Computed values

formula, system, theory, "Bader charge on the adsorbate (net, positive for electron loss) [e]", change in vacuum level on adsorption [eV]
butanal adsorbed on bare Cu2O(111), "intact molecule, surface coverage 0.81 nm^-2", r2SCAN+rVV10, 0.00, -1.05